First-principles data

When SiH₃CH₃* → SiH₂CH₃* + H* on Si-terminated C54-TiSi₂(111) with preadsorbed CH₃CH(CH₃)O at 4.4 nm⁻² (periodic surface cell of 1.36 square nanometres) is calculated with rev-vdW-DF2 (remark: the layer has a lower arrangement that the search missed; the saddle has no imaginary mode on a rigid slab; the surface itself rearranges; counts from the reactant's rearranged layer; the top may be too high, as its layer is in a higher form than the reactant's; the search may have missed a lower arrangement of the layer; a reactant or product has no intact minimum), the Si-H distance in the transition state (breaking bond) is 1.62 Å, the net Bader charge on the adsorbate in the transition state is -0.21 e and the zero-point correction to the forward barrier is 0.02 eV.
We ran rev-vdW-DF2 on SiHCl₃* → SiCl₃* + H* on Si/Ti-terminated Ti₅Si₃(0001) (remark: the program warned about an electronic state; it probably has a faster way to split) and found that its Si-H distance in the transition state (breaking bond) is 2.09 Å, its magnitude of the transition state's imaginary frequency (rigid slab) is 64 cm-1, its net Bader charge on the adsorbate in the transition state is -1.35 e and its zero-point correction to the forward barrier is -0.05 eV.
When dissociation of adsorbed SiH₄ into SiH₃* and H* on Si-terminated TaSi₂(101̄2) bearing 7.9 CH₃ per nm² (periodic surface cell of 1.53 square nanometres) is calculated with rev-vdW-DF2 (remark: the layer has a lower arrangement that the search missed; the surface itself rearranges; the layer rearranges into a higher form than its reference, and a lower one may exist), the Si-H distance in the transition state (breaking bond) is 2.24 Å, the magnitude of the transition state's imaginary frequency (rigid slab) is 297 cm-1, the net Bader charge on the adsorbate in the transition state is -0.73 e and the zero-point correction to the forward barrier is -0.03 eV.
When SiHCl₃(ad) → SiCl₃(ad) + H(ad) on Ni/Si-terminated NiSi(111) precovered with 6.9 × 10¹⁴ Cl atoms/cm² (periodic surface cell of 1.16 square nanometres) is calculated with rev-vdW-DF2 (remark: the barrier may be too high, as the path starts above the reactants' lowest state; the layer rearranges into a higher form than its reference, and a lower one may exist), the Si-H distance in the transition state (breaking bond) is 1.92 Å, the magnitude of the transition state's imaginary frequency (rigid slab) is 246 cm-1, the net Bader charge on the adsorbate in the transition state is -0.10 e and the zero-point correction to the forward barrier is -0.08 eV.
When the elementary step SiH₃Cl* → SiH₂Cl* + H* on the Si termination of NiSi₂(111) at 15.6 nm⁻² Ni precoverage (periodic surface cell of 1.15 square nanometres) is calculated with rev-vdW-DF2, the Si-H distance in the transition state (breaking bond) is 2.62 Å, the magnitude of the transition state's imaginary frequency (rigid slab) is 100 cm-1, the net Bader charge on the adsorbate in the transition state is -0.18 e and the zero-point correction to the forward barrier is -0.04 eV.
When the reaction Si3H8* + Cl* → SiH3SiH2SiH2* + HCl* on Ni-terminated δ-Ni2Si(100) (axes b < a < c) precovered with 5.7 Cl per nm² (periodic surface cell of 1.05 square nanometres) is calculated with rev-vdW-DF2 (remark: the barrier may be too high, as the path starts above the reactants' lowest state; the layer rearranges into a higher form than its reference, and a lower one may exist; close to its periodic image, so may depend on the cell's size), the Si-H distance in the transition state (breaking bond) is 2.20 Å, the H-Cl distance in the transition state (forming bond) is 1.48 Å, the magnitude of the transition state's imaginary frequency (rigid slab) is 243 cm-1, the net Bader charge on the adsorbate in the transition state is 0.13 e and the zero-point correction to the forward barrier is -0.09 eV.
We ran rev-vdW-DF2 on SiH₂Cl₂* ⟶ SiHCl₂* + H* on a 8.9 nm⁻² Cl-precovered, Si-terminated IrSi(011) surface (b < a < c) (periodic surface cell of 1.57 square nanometres) and found that its Si-H distance in the transition state (breaking bond) is 1.73 Å, its magnitude of the transition state's imaginary frequency (rigid slab) is 98 cm-1, its net Bader charge on the adsorbate in the transition state is 0.09 e and its zero-point correction to the forward barrier is -0.03 eV.
When H loss from Si₃H₈* to form SiH₃SiH₂SiH₂* and H* on the Si-terminated (112) facet of tetragonal-phase WSi₂ already carrying 14.5 Si adatoms per nm² (periodic surface cell of 1.24 square nanometres) is calculated with rev-vdW-DF2 (remark: the barrier may be far too high, as the path may not begin at the reactant's lowest pose; the search may have missed a lower arrangement of the layer), the Si-H distance in the transition state (breaking bond) is 1.74 Å, the magnitude of the transition state's imaginary frequency (rigid slab) is 152 cm-1, the net Bader charge on the adsorbate in the transition state is -0.24 e and the zero-point correction to the forward barrier is -0.04 eV.
When the elementary step SiHCl₃* → SiCl₃* + H* on the Si termination of Mo₃Si(110) at 8.9 nm⁻² C precoverage (periodic surface cell of 1.35 square nanometres) is calculated with rev-vdW-DF2 (remark: the surface itself rearranges; may include a further rebuilding of the surface), the Si-H distance in the transition state (breaking bond) is 1.75 Å, the magnitude of the transition state's imaginary frequency (rigid slab) is 101 cm-1, the net Bader charge on the adsorbate in the transition state is -0.49 e and the zero-point correction to the forward barrier is -0.10 eV.